Simulation summary

Within r²SCAN+rVV10, a lone Cu adatom on the Sn-alloyed Ta(110) surface, with Sn in 25% of top-layer sites (remark: the added element's arrangement is assumed) is found to have a d_min(adatom–Ta) at the lowest-energy adsorption site of 2.59 angstrom, an adatom z coordinate at its ground-state site, with the clean surface's topmost atom at z = 0 of 1.44 angstrom, a Bader partial charge at the energetically preferred site of -0.42 e and an adatom spin moment magnitude (Hirshfeld) at the preferred adsorption site of 0.00 μ_B.